DFT results

At the PBEsol+DMFT level, Sr2CuO3 in Immm (+3% biaxial strain in the (100) plane, other dimensions held) shows a long-time d-shell moment in the paramagnet (maximum over sites) of 0.123 Bohr magnetons, a maximum equal-time d-shell moment of 0.742 Bohr magnetons and a m*/m_band of 1.494.
At the r²SCAN level, CdHgZn2Te4 in Pm, no. 6 shows a cell volume per atom of 31.9 Å3/atom.
According to LDA+U, IrSi4O10 in P4/ncc (on the lattice of CoSi4O10) has a theoretical VBM–CBM gap of 0.36 eV.
At the LDA level, Kr in P63/mmc, no. 194 (under 0.5 GPa pressure) shows a hole effective mass (harmonic mean over directions) of 1.358 mₑ.
At the r2SCAN+D3(BJ) level, C24H20O4 in P21/c, no. 14 (under 2 GPa pressure) shows a wavenumber of the lowest-lying optical phonon at the Brillouin zone centre (negative if imaginary) of 35.37 cm^-1.
At the r²SCAN level, Sc2MnNi3 in Cmmm, no. 65 (+1.6% [001] uniaxial strain, lateral dimensions fixed) shows a net spin moment of 0.74 μ_B/atom.
According to HSE06, Zn3Se2Te in I-4m2, no. 119 (uniaxial strain ε = +2% along [100]) has an onset of the high-absorption region (α ≥ 10/μm) of 3.482 eV, a reflectance (589 nm) of 21.25 %, a real refractive index (589 nm) of 2.710, a k at 589 nm of 0.022, a real refractive index (193 nm) of 2.459 and a k at 193 nm of 2.477.
At the r2SCAN+D3(BJ) level, C6H16B2Cl4N2 in P-1 (remark: doubtful) shows a hole effective mass (harmonic mean over directions) of 3.109 mₑ.
According to PBEsol, IrSi in P21/c, no. 14 ((001) plane strained biaxially by +2.4%, remaining dimensions unchanged) has an average DOS within approximately ±0.2 eV of the Fermi level of 0.100 states/eV per atom, a strain energy E_s of 27.26 meV/atom and an average in-plane stress (tensile positive) of 12.47 GPa.
According to PET-OMat-S (machine-learned potential), Ru3CoCu6Al2 in Cm, no. 8 (uniaxial strain ε = +3% along [010]) has a cell volume per atom of 12.7 Å3/atom.
According to PBE, V3FeCP2 in P-62m has a maximum spin magnetic moment on a single atom of 0.000 Bohr magnetons.
At the OFR2 level, C18H10Te4 in P-1 (remark: doubtful: it includes the strain energy of another functional's geometry) shows an E_form of 0.19 eV per atom.